Calculated properties

Q: What does HSE06 give for Ta_Cu in Au3Cu [Pm-3m] (1-in-8 replacement)?
A: The substitutional energy is 1.17 eV.

Q: What does r2SCAN give for Cs2K2CdAsP [R3m]?
A: The heat of formation is -0.50 eV atom⁻¹.

Task: estimate the HSE06 result for Pb_In (16-fold site) in In6Al7 [R-3m] (1-in-24 replacement).
Answer: substitutional energy 0.11 eV

Q: What does r2SCAN give for the (11-20) surface of Ca2Cu2PAs [P-6m2] (4.1 Å film)?
A: The surface energy γ is 1.09 J/m^2.

Q: What does LDA give for SrMgRh4 [F-43m]?
A: The density of states within about 0.4 eV of the Fermi energy is 1.116 states/eV per atom, the GH is 44.15 GPa, the Hill Young's modulus EH is 121.3 GPa, the elastic constant C11 is 197.3 GPa, the elastic constant C12 is 141.6 GPa and the elastic constant C44 is 60.13 GPa.

Q: What does r2SCAN give for the SrZnBiSb(100) surface [I4/mmm] (film 11.2 angstroms in thickness)?
A: The WF is 3.97 eV.

Task: estimate the DD-RSH-CAM result for In3Ga3Al2P8 [P-4].
Answer: calculated largest Eg near the Fermi energy 2.379 eV and calculated energy separation between the highest filled and lowest empty states 2.379 eV

Task: estimate the r2SCAN result for neutral Pt_i in CaPtGe [P31m] (27-atom simulation cell, with respect to the elemental phases).
Answer: formation enthalpy 0.87 eV

Q: What does SevenNet-0 (machine-learned potential) give for OsFeP2 [Pmc2_1] (remark: doubtful: it relaxed to a cell whose proportions differ from the given one's by over 8%)?
A: The atomic volume is 12.5 Å³ per atom.

Task: estimate the PBEsol result for Zr6PtPd [I4/mmm].
Answer: lowest ω_opt(Γ) (< 0 if imaginary) 64.32 cm⁻¹

Q: What does HISS+SOC give for the (001) surface of CoGeTe [Pbca] (16.5 Å film)?
A: The calculated energy band gap is 1.06 eV.
When bulk CoGeTe (orthorhombic, Pbca) is measured, the band gap is 0.6 eV (approximate).

Q: What does HSE06 give for Ga_Si in B2 cobalt monosilicide (1-in-16 replacement)?
A: The density of states within about 0.4 eV of the Fermi energy is 0.097 states/eV per atom, the spin polarisation of the electronic states near the Fermi level is 39.77 %, the net spin magnetization integrated over the cell is 14.95 μ_B and the maximum atom-resolved spin moment is 1.084 μ_B.

Task: estimate the r2SCAN result for Fe5Ni [C2/m] (remark: not the ground state).
Answer: density of states within about 0.2 eV of the Fermi energy 0.736 states/eV per atom, spin polarisation of the electronic states near the Fermi level -65.51 % and maximum atom-resolved spin moment 2.622 μ_B

Task: estimate the HSE06 result for the BaAuO2(11-20) surface [P6_3/mmc] (film 4.2 angstroms in thickness) (remark: doubtful: it includes the strain energy of another functional's geometry).
Answer: surface energy γ 0.30 J/m^2

Task: estimate the r2SCAN result for a neutral Sb interstitial in Al6As5Sb [R3] (48-atom cell).
Answer: net spin magnetization integrated over the cell 1 μ_B and maximum atom-resolved spin moment 0.190 μ_B

Q: What does r2SCAN give for the body-centered tetragonal tin(101) surface [I4/mmm] (film 10.3 angstroms in thickness) (remark: doubtful)?
A: The density of states within about 0.2 eV of the Fermi energy is 0.473 states/eV per atom.